HSE06 on r²SCAN geometries gives an O atom (bonded to 1 In, 1 Ga and 1 Zn; 2.52 Å from the defect) at interstitial H (charge +1; as a hydroxyl; nearest metals Zn at 2.3 Å, Zn at 2.3 Å, Zn at 2.5 Å, In at 2.6 Å and Ga at 2.9 Å) in amorphous InGaZnO4 (remark: such values missed their lab check; a learned potential made the glass) a ¹⁷O quadrupole coupling C_Q (eQV_zz/h) of 5.60 MHz.
HSE06-D3(BJ)//r²SCAN+rVV10 with a CCSD(T) cluster correction predicts that the etch step (*O)3Si(CH3) + HF(g) + H2O(g) → (*O)2SiF(CH3) + *OH + H2O(g) (HF breaking the Si-O back bond, with H2O as the proton's relay) on (101) surface of α-cristobalite SiO$_2$ with a single-silanol density of 4.9 nm⁻² (1.63 nm² surface cell) (remark: r2SCAN+rVV10 missed its lab check on barriers; a better way to the gas may need less) has an effective barrier (largest energy rise from an earlier to a later state along the pathway, including desorption) of 1.89 eV.
r²SCAN+rVV10 gives Pca2₁ Hf$_{0.5}$Zr$_{0.5}$O$_2$ with 6.25% Y on cation sites, compensated by vacancies on 1.56% of O sites ((111) film with ε$_{xx}$ = ε$_{yy}$ = +1% in the film plane, one Hf$_{15}$Zr$_{15}$Y$_2$O$_{63}$ SQS supercell, homogeneous reversal, former spacer layers carrying the polarization afterwards and former polar layers acting as spacers) (remark: not checked against measurements) a switching barrier E$_b$ of 40.6 meV per formula unit, a reaction energy of polarization switching, E$_{final}$ − E$_{initial}$, without dopant rearrangement of 13.8 meV per formula unit, a spontaneous polarization P$_s$ (half the switched charge along c) of 46.0 μC/cm² and a spontaneous polarization in the film thickness direction of 26.4 μC/cm².
DFT (PBEsol) gives wurtzite AlN with 8.33% Zn and 8.33% Hf on the cation sublattice ((0001)-oriented film at +3% biaxial strain, single Al$_{40}$Zn$_4$Hf$_4$N$_{48}$ special quasirandom structure) (remark: the same calculation in r2SCAN+rVV10 missed its lab check) an ion-clamped dielectric constant perpendicular to c of 5.10 and an electronic contribution-only relative permittivity ε$_∞$,33, 3 ∥ c of 5.42.
a collision-limit estimate on PBE0-D3(BJ) gives the gas-phase reaction TeH(NHMe) → TeH + NHMe (remark: not checked against measurements; spin-orbit coupling is treated only roughly) a log10 of an upper bound on the high-pressure rate constant in s⁻¹ at 200 °C of -2.5, a log10 of an upper bound on the high-pressure rate constant in s⁻¹ at 300 °C of 1.0 and a log10 of an upper bound on the high-pressure rate constant in s⁻¹ at 400 °C of 3.4.
PBE0-D3(BJ) predicts that gaseous AlMe2I has an interatomic distance between the central aluminum atom and the carbon atom of the ligand of 1.942 angstrom, an interatomic distance between the central aluminum atom and the iodine atom of the ligand of 2.496 angstrom, a q$_{IAO}$ of the central Al of 0.97 e and a q(Al) of the central atom from Bader analysis of 2.25 e.
r²SCAN+rVV10 gives an isolated Cu adatom at an Ru-alloyed close-packed step edge on Cu(100) (Ru in alternate edge sites) (remark: the added element's arrangement is assumed) an E$_{step}$ − E$_{terrace}$ (adatom at the lower step edge) of -0.506 eV.
optB88-vdW//rev-vdW-DF2 predicts that the conversion of Ta(NH$_2$)I$_2$* + H* to Ta(NH$_2$)I* + HI* on the N termination of ε-TaN(10-11) (remark: the same calculation in rev-vdW-DF2 missed its lab check; a much lower path may exist; no saddle, and the path may rise further) has a top of the proposed energy profile, referenced to the individually adsorbed reactants of 2.99 eV.
r²SCAN+rVV10 with PBEsol's Born charges and ε∞ predicts that yttrium- and vanadium-doped TiO$_2$ anatase (1 Y and 1 V in place of titanium in 8 formula units) (most stable arrangement identified, unstressed, Cm (No. 8), ideal anatase frame with a ≤ b, mechanically clamped monodomain at 0 K) (remark: this method missed its lab check; a very soft mode makes the permittivity uncertain along one axis; functionals disagree over twofold along one direction; functionals give different space groups; the cell is polar, so this may be a frozen ferroelectric's response) has a lowest principal value of the static dielectric constant κ of 20.9, a principal static dielectric constant ε$_2$ (ε$_1$ ≤ ε$_2$ ≤ ε$_3$) of 52.8 and an ε$_{static}$ (largest eigenvalue) of 263.
transition-state theory on HSE06-D3(BJ)//r²SCAN+rVV10 predicts that HfCl4 adsorbed on a full inhibitor layer of pivalic acid (bound by tBuCOOH + NH2* → C5H9O2* + NH3; 3.4 per nm²), less one molecule per cell, on amorphous Si$_3$N$_4$ with 4.3 NH$_2$ and 4.3 NH per 100 Å² of surface (1.16 nm² supercell) (remark: not checked against measurements; one patch of a glass that a learned potential made; the slab has a lower form; with estimated vibrations) has an Arrhenius activation energy E$_a$,des for desorption of the intact molecule, T = 250 °C of 1.48 eV, a log10 of the molecular desorption rate constant in s⁻¹ at 150 °C of 1.2, a log10 of the molecular desorption rate constant in s⁻¹ at 250 °C of 4.6 and a log10 of the molecular desorption rate constant in s⁻¹ at 350 °C of 6.9.
HSE06-D3(BJ)//r²SCAN+rVV10 gives the reaction Y* + F* + Al(CH3)3(g) → Y(CH3)* + AlF(CH3)2(g) at a top Y atom (originally bonded to 3 O and 3 F) on fluorinated bixbyite Y2O3(111), with 3.1 F per nm² (1.94 nm² cell) (remark: not checked against measurements) a ΔE of ligand uptake of 0.85 eV.
transition-state theory on optB88-vdW//r²SCAN+rVV10 (no better than guessing on published processes) predicts that the initial uptake of HfCl4 after the inhibitor trimethoxy(propyl)silane (100 Pa; a full layer wherever it stays) on bare W(110) versus amorphous Si3N4 with 4.3 NH2 and 4.3 NH per nm² (precursor at 10 Pa) (remark: r2SCAN+rVV10 missed its lab check on sticking probabilities; first steps on ideal surfaces, not a film's selectivity; one patch of a glass that a learned potential made; the slab has a lower form; this approach missed its lab check on selectivity) has a log10 of the ratio of the uptake rate on W(110) to that on Si$_3$N$_4$ at 150 °C of 0.0.
ωB97M-V//PBE0-D3(BJ) predicts that the gas-phase reaction SeCl(NiPr2) → SeCl + NiPr2 (remark: not checked against measurements) has a BDE_298 of 223.9 kJ mol⁻¹, a reaction Gibbs energy, Δ$_r$G, at T = 298 K and p = 1 bar of 171 kJ mol⁻¹, a reaction Gibbs energy, Δ$_r$G, at T = 500 K and p = 1 bar of 135 kJ mol⁻¹ and a reaction Gibbs energy, Δ$_r$G, at T = 700 K and p = 1 bar of 99 kJ mol⁻¹.
harmonic transition-state theory on r²SCAN+rVV10//rev-vdW-DF2 predicts that the elementary step H$_2$O* + F* → HF* + OH* on Co(0001) (remark: the same calculation in rev-vdW-DF2 missed its lab check on barriers) has a log10(k$_f$/s⁻¹) at 200 °C, per site at unit coverages of 8.3, a log10(k$_f$/s⁻¹) at 300 °C, per site at unit coverages of 8.8, a log10(k$_f$/s⁻¹) at 400 °C, per site at unit coverages of 9.3 and a log10(k$_{rev}$/s⁻¹) at 300 °C, per site at unit coverages of 11.0.
ωB97X-D3(BJ) predicts that gaseous CF3OCF3⁺ (doublet, cation of: bis(trifluoromethyl) ether) has a ZPE correction of 0.861 eV.
ωB97M-V//ωB97X-D3(BJ) gives the gas-phase dissociation MgCl(NEt2)⁺ → MgCl⁺ + NEt2 (remark: not checked against measurements) a dissociation energy (T = 0 K) of 3.28 eV.
DFT (r2SCAN) predicts that the yttrium–hydrogen complex (Y$_{\mathrm{Zr}}$–H$_{\mathrm{i}}$) in ordered Hf$_{0.5}$Zr$_{0.5}$O$_2$ (space group Pc) (polar orthorhombic phase, Hf and Zr in alternate (001) planes, charge 0, C1 symmetry, local vibrational mode: the 3rd highest of 3, a bend or wag of H across its bond to O) (remark: may lie within the host's longitudinal optical band) has a Δω$_{harm}$ (¹⁶O → ¹⁸O at an O site 0.97 Å from the defect H) of -2.1 cm⁻¹.
ωB97M-V//ωB97X-D3(BJ) gives gaseous NiBr2 (name: nickel dibromide) (remark: a ground state's spin is unsure; spin-contaminated) an energy of the rearranged cation relative to the cation at the neutral geometry of -0.18 eV.
optB88-vdW//r²SCAN+rVV10 gives the reaction O-H* + MoO2Br2 → O-MoO2Br* + HBr on model native oxide of Cu: Cu$_2$O(100), bridging OH coverage 5.6 per nm² (1.43 nm² supercell) (remark: r2SCAN+rVV10 missed its lab check on barriers; an electron probably moves on adsorption; its electronic state is in doubt; the path was followed in a higher electronic state) an activation barrier from the adsorbed state of 0.65 eV.
r²SCAN+rVV10//rev-vdW-DF2 gives solid Ti(C14H18)(Me)2 (C14H18 has SMILES CC1=C(C)C2=C(C)C(C)=C(C)C2=C1C) (crystalline molecular solid, P21/c symmetry, primitive-cell Z = 4) (remark: the same calculation in rev-vdW-DF2 missed its lab check on differences between like compounds) a static-lattice sublimation energy of 110.9 kJ mol⁻¹ and an approximate solid-to-gas enthalpy change at 298 K (static energy change − 2RT) of 105.9 kJ mol⁻¹.
ωB97M-V//r²SCAN+rVV10 predicts that the NH$_3$/α-Al$_2$O$_3$(0001) adsorption system, bare surface (coverage 0.73 × 10¹⁴ cm⁻², molecular state) has an E$_{slab}$+ads − E$_{slab}$ − E$_{ads}$,free of -1.78 eV.
ωB97M-V/SMD//B3LYP-D4 gives In–As bond oxidation in In(OH)$_2$(H$_2$O)-AsH$_2$ (InAs cluster model) by aqueous H$_2$O$_2$ (3 extra explicit H2O, [etchant] = 1 M, multistep oxidation pathway) (remark: this method missed its lab check; B3LYP-D4 and ωB97M-V disagree, so the saddle may be misplaced; probably too high, as this functional overestimates saddles with a long O-O bond; the metal has fewer neighbors than in many solids, so may react far more easily than its film; the metal may hold too few waters; ωB97M-V's barriers on metals are below measured ones) an in vacuo electronic energy contribution to the free energy of activation at 25 °C of 160.4 kJ mol⁻¹, a continuum solvation contribution to the Gibbs energy of activation at 25 °C of -23.5 kJ mol⁻¹, a ΔZPE term of the free-energy barrier ΔG‡ at 25 °C of -9.8 kJ mol⁻¹, a thermal enthalpy contribution to the Gibbs free energy of activation at 25 °C of 2.5 kJ mol⁻¹ and an entropy correction (-TΔS) to the Gibbs activation energy at 25 °C of -4.0 kJ mol⁻¹.
ωB97X-D3(BJ) gives gaseous Ge(NCO)4⁻ (doublet, anion of: tetrakis(isocyanato)germane) a ZPE correction of 1.433 eV.
ωB97X-D3(BJ) predicts that gaseous FeI(CO)3 (name: tricarbonyliodoiron) (remark: a ground state's spin is unsure) has a net Hirshfeld charge on the Fe atom of 0.06 e, a net Hirshfeld charge on the I atom of -0.20 e, a least positive net Hirshfeld charge on one coordinated CO of 0.01 e, a highest Hirshfeld charge on any carbonyl ligand of 0.07 e, a spin population (Hirshfeld) of the iron atom of 1.12 and a spin population (Hirshfeld) of the iodine atom of -0.02.